Computed values

1. Ga2AlBAs4 (space group R3m, no. 160), (11-20) face, 3.9 Å thick film: DFT (r2SCAN) ionization energy 5.66 eV
2. KAg2SbSe4 (space group I-42m, no. 121), (100) face, 7.0 Å thick film: r2SCAN+D4 ionization energy 5.24 eV